Crystal; Case; Functional; Remark; Smallest-magnitude principal value of the ⁴³Ca hyperfine tensor [MHz]; Middle principal ⁴³Ca hyperfine interaction constant by absolute value [MHz]; Principal ⁴³Ca hyperfine coupling largest in magnitude [MHz]
beta-Ga2O3; Li_Ga-Ca_Ga, charge 0, spin 1/2, on the Ga site with 4 O at a mean 1.84 Å and the Ga site with 6 O at a mean 2.00 Å, about C1 symmetry, nucleus: Ca with 6 O at 2.15 to 2.44 Å, part of the defect, 2.43 Å from the atom with the most spin; HSE06; the isotropic part lacks core polarization; 0.49; 1.18; 1.21